First-principles data

Crystal  System  Theory  Remark  E$_{TS}$(covered) − E$_{TS}$(clean), both relative to the gas phase [eV]
reaction Rh(acac)(cod)* → Rh(acac)* + cod* on Rh(211) precovered with 7.3 CO per nm²  1.78 nm² cell, acac: acetylacetonate, cod: 1,5-cyclooctadiene  optB88-vdW//rev-vdW-DF2  the same calculation in rev-vdW-DF2 missed its lab check on clean surfaces' barriers; the clean surface was searched harder than the layer; DFT didn't follow the whole path; it binds differently on the clean surface  3.63
CH$_3$CH(CH$_3$)OH(ads) → CH$_3$CH(CH$_2$)OH(ads) + H(ads) on acetylacetonate-covered Mo(110) (2.3 ligands/nm²)  1.75 nm² cell, acac: acetylacetonate  rev-vdW-DF2  this method missed its lab check on clean surfaces' barriers; the layer has a lower arrangement that the search missed; the clean surface's cell may differ in width  0.57
reaction CH$_3$OH* → CH$_3$O* + H* on Ru(0001) precovered with 1.3 DMPD per nm²  1.59 nm² cell, dmpd: 2,4-dimethylpentadienyl  RPBE//rev-vdW-DF2  the clean surface's cell may differ in width  -0.03
the reaction CH3OH* → CH2OH* + H* on Ir(111) precovered with 3.1 acac per nm²  1.61 nm² cell, acac: acetylacetonate  optB88-vdW//rev-vdW-DF2  the same calculation in rev-vdW-DF2 missed its lab check on clean surfaces' barriers; the layer has a lower arrangement that the search missed; the search may have missed a lower arrangement of the layer; it binds differently on the clean surface; the clean surface's cell may differ in width  0.79
SiH$_3$N(CH$_3$)$_2$* → N(CH$_3$)$_2$* + SiH$_3$* step on Si-terminated C54 TiSi$_2$(111) at a pre-coverage of 8.8 Si nm⁻²  1.36 nm² cell  optB88-vdW//rev-vdW-DF2  the same calculation in rev-vdW-DF2 missed its lab check on clean surfaces' barriers; it binds differently on the clean surface; the clean surface's value is doubtful  0.36